Simulation summary

LAK with a full core hole on r²SCAN geometries run on indium zinc oxide (amorphous, 1 In per 5 Zn), O atom (neighbours Zn at 1.97 Å (which has 5 O), Zn at 2.02 Å (4 O), Zn at 2.05 Å (4 O), Zn at 2.15 Å (5 O)), pristine, quenched model 3, 1 eV broadening, energies calibrated against the measured ZnO peak (remark: not checked against measurements; a learned potential made the glass) finished: X-ray absorption cross-section σ at O K-edge peak 1 of 3 = 1.00 Mb, absolute height of the 2nd of 3 peaks in the oxygen K-edge absorption spectrum = 0.58 Mb, O K-edge absorption cross section at the 3rd of 3 peaks = 0.54 Mb
rev-vdW-DF2 run on Al(N(CH₃)₂)3Cl(ad) → Al(N(CH₃)₂)3(ad) + Cl(ad) on Ni₂Al₃(101̄1) (Al-terminated) (remark: this method missed its lab check) finished: forward activation barrier from the adsorbed reactant = 0.85 eV
r2SCAN run on 4H-SiC (P63mc), Ga on Si's site next to vanadium (V, which isn't a vacancy) on Si's site, 4H polytype, charge 0, on the Si site with 4 C at 1.89 to 1.90 Å and the Si site with 4 C at 1.88 to 1.89 Å (remark: such values missed their lab check) finished: C 1s XPS binding energy shift from the pristine host (initial-state approximation, one atom 1.2 Å away from the defect center) = 0.12 eV, initial-state ΔEB(C 1s) w.r.t. perfect crystal (avg. of 2 atoms at r = 2.5 Å from defect center, lower-valued of 2 site types at this r) = -0.46 eV, mean C 1s BE shift vs. defect-free bulk in the initial-state approximation (2 atoms 2.5 Å from the defect centre, higher-valued of 2 groups at this distance) = 0.24 eV, ΔEB(Si 2p) relative to the perfect crystal (initial state, mean of 2 atoms 2.7 Å from the defect centre) = -0.04 eV, C 1s XPS binding energy shift from the pristine host (initial-state approximation, one atom 3.3 Å away from the defect center) = 0.27 eV, C 1s XPS binding energy shift from the pristine host (initial-state approximation, one atom 3.4 Å away from the defect center) = -0.37 eV
HSE06 run on monoclinic ZrO2 (P21/c), Hg on Zr's site, charge -1, spin 1/2, about C1 symmetry, nucleus: O with 3 Zr at 2.15 to 2.25 Å and 1 Hg at 2.22 Å, 4.37 Å from the atom with the most spin (remark: this charge is never the stable one) finished: site-projected net spin of p character (PAW sphere) = 0.076 electrons